Calculated properties

| Compound | Symmetry | experiment | Theory | Result |
|---|---|---|---|---|
| double perovskite LiLa2RuO6 | - | - | HSE | computed band gap 2.6 eV |
| SiP | P63/mmc | SiP (Cmc21): formation enthalpy -62 kJ/mol (298 K, relative to white phosphorus) | r²SCAN | energy of formation -0.2 eV/atom |
| Nb8Mn | C2/m | - | r²SCAN | bulk modulus 153 GPa |
| Ca3AsCl3 | Pm-3m | - | r²SCAN | energy of formation -2.3 eV/atom |
| AgAsO3 | R-3 | - | fully quasi-harmonic phonons in HSE06 (with r2SCAN's k-mesh correction) | mean linear thermal expansion at 300 K in the full quasi-harmonic approximation by HSE06 11.2 10⁻⁶/K |
| Cu2GaBS4 | I-4 | - | AFQMC on cohesion (with the RPA's size correction) | cohesive energy by AFQMC 4.16 eV per atom; share of the cohesive energy that comes from correlation 44 % |
| Na2MnO3 | C2/m | - | r2SCAN+U | net moment 0.0 μB/atom |
| V13Rh3 | Amm2 | - | r2SCAN+DMFT at 600 K with a fixed double counting, paramagnetic | paramagnet's gap by DMFT 0.0 eV; mass enhancement by DMFT 1.22; electronic heat capacity coefficient γ by DMFT, per formula unit 31.3 mJ/(mol K²); instantaneous local moment by DMFT 1.862 μB; lasting local moment by DMFT 0.18 μB |